{"compound": "Ca2PtPd3Si4", "space_group": "P-4m2", "system": "neutral Ca-on-Pd antisite (4-fold site), 40-atom cell, from the pure elements", "method": "PET-OMAD-S (machine-learned potential)", "defect formation energy [eV]": 1.75}
{"compound": "Ti2VSi3", "space_group": "Amm2", "method": "PBEsol", "energy of formation [eV/atom]": -0.57}
{"compound": "NbVMo₃(0 0 1) slab", "space_group": "Cmcm, No. 63", "system": "thickness t = 4.4 Å", "method": "r2SCAN", "density of states within about 0.2 eV of the Fermi level [states/eV per atom]": 1.081}
{"compound": "ordered LaAu₂Ga₁.₅Al₀.₅", "space_group": "C222, No. 21", "system": "Pd on the Au site (Pd_Au) (site 2 of 3), 1 out of 12", "method": "r²SCAN+SOC", "remark": "doubtful: it includes the strain energy of another functional's geometry", "substitution energy [eV]": -0.26}
{"compound": "ScNbO4", "space_group": "C2/m", "system": "(110) surface, 3.7 Å film", "method": "WC", "electron affinity [eV]": 3.30}
{"compound": "Ti₈N₃O₂", "space_group": "C2/m, No. 12", "method": "PBEsol+DMFT", "calculated band gap [eV]": 0.00}
{"compound": "PbSn2Te3", "space_group": "Immm", "system": "(100) surface, 9.0 Å film", "method": "WC", "electron affinity [eV]": 3.77}
{"compound": "TaRuCu2Pt2", "space_group": "Imm2", "method": "HSE06", "density of states within about 0.4 eV of the Fermi level [states/eV per atom]": 0.536}
{"compound": "IrPdNi₂Si₂", "space_group": "P4mm, No. 99", "method": "HSE06", "volume [Å³/atom]": 12.2}
{"compound": "ordered Hf₀.₅Ti₁.₅Ga", "space_group": "Pmc2₁, No. 26", "method": "PET-OMAD-S (machine-learned potential)", "remark": "without LO-TO splitting", "top optical phonon [cm-1]": 292}
{"compound": "L12 Ni₃Fe", "system": "Mn on the Ni site (Mn_Ni), 1 out of 24", "method": "BEEF-vdW", "remark": "doubtful: it includes the strain energy of another functional's geometry", "substitution energy [eV]": 0.27}
{"compound": "MnNi₅", "system": "(101̄0)-oriented slab, t_film ≈ 7 Å, surface ∥ parent {11-20}_hex", "method": "r2SCAN", "net moment [μB/atom]": 1.22}
{"compound": "durangite (NaAlAsO₄F)", "system": "neutral F monovacancy (V_F), relative to the pure elements, supercell of 32 atoms", "method": "PBEsol", "remark": "doubtful", "defect formation energy [eV]": 6.39}
{"compound": "Sr8BiSb5", "space_group": "I-4", "system": "neutral Bi-on-Sb antisite (site 1 of 2), 28-atom cell, from the pure elements", "method": "MACE-MPA-0 (machine-learned potential)", "defect formation energy [eV]": 0.34}
{"compound": "UTcC₂(0 0 1) slab", "space_group": "Pnma, No. 62", "system": "thickness t = 16.4 Å", "method": "PBEsol", "density of states within about 0.2 eV of the Fermi level [states/eV per atom]": 1.323}
{"compound": "Hf₂Zr₂VS₁₀", "space_group": "P3m1, No. 156", "system": "Cl on the S site (Cl_S) (site 2 of 10), 1 out of 30", "method": "r²SCAN+D3(BJ)", "lattice constant a [Å]": 3.586, "lattice constant c [Å]": 28.99, "mean distance from the doped site to its 3 nearest neighbours [Å]": 2.684, "change in volume per atom [%]": -0.025}